Computed values

Task: estimate the r2SCAN+rVV10 result for wurtzite AlN doped with 33.3% La on the cation sites ((0001) film, -2% epitaxial strain, one Al32La16N48 SQS supercell) (remark: not checked against measurements).
Answer: longitudinal sound speed along c at open circuit 7.05 km/s

Task: estimate the DLPNO-CCSD(T)/CBS//B3LYP-D4 plus ωB97M-V/SMD solvation result for the aqueous cleavage of the Si-H bond of Si(SiH3)(OH)2-H (a cluster model of silicon) by F⁻ (3 further explicit waters, etchant at 1 mol/L, an alternative to the lowest path found, associative path) (remark: this method missed its lab check).
Answer: Gibbs energy barrier at 25 °C (largest rise from the reactants or any minimum reached first) 80.1 kJ/mol

Q: What does one-shot HSE06 on r2SCAN+rVV10 orbitals and geometries give for a free-standing (001) slab of tetragonal (P42/nmc) HfO2 with 6 cation layers (indices for (a, b, c) = (3.6, 3.6, 5.2) Å, 2 H2O(ads) per 25 Å² on each side) (remark: not checked against measurements; the film left that phase as it relaxed, and what it became depends on the search)?
A: The excess energy per surface area (mean of both faces, relative to the crystal and free H2O at 0 K) is -0.387 J/m² and the energy relative to the bulk monoclinic (P21/c) phase and free H2O at 0 K is 53.2 meV per cation.

Q: What does LAK give for tetragonal La2BiN (#129) (DFT-r2SCAN optimised crystal structure) (remark: without dispersion, so weakly bound layers or chains may lie too far apart; its Fermi surface is small, so slight doping could change this greatly; it has a gap, or nearly one, in some functional, so may be no metal)?
A: The mean Fermi velocity is 2.68 ×10⁵ m/s.